First-principles data

Task: estimate the r²SCAN+rVV10 result for a Cs2HgSnTe4(201) slab (No. 121).
Answer: surface energy σ 0.32 J m-2

Task: estimate the r²SCAN result for a (101)-oriented surface of BaCa$_2$MnPHF$_4$ (#129).
Answer: surface energy σ 0.74 J m-2

Q: What does r²SCAN+rVV10 give for the (100) surface of NaBiTc2O6 (Pmn21)?
A: The surface energy σ is 1.24 J m-2.

Q: What does r²SCAN give for a (114)-oriented surface of TiAl3-type VPd$_3$?
A: The surface energy σ is 1.90 J m-2.